Simulation summary

crystal  symmetry  functional  result
ThTl$_2$I$_2$Br$_4$  C2/m, #12  r2SCAN shifted to the HSE06 gap + SOC  index of refraction along b at a wavelength of 589 nm 2.14; refractive index at 589 nm normal to the bc plane 2.17; refractive index n$_c$ at 589 nm 2.19
VO(HPO$_4$)·4H$_2$O  P$\bar{1}$, #2  r2SCAN+U+rVV10  m$_e$* (5° from [100]) 37 m₀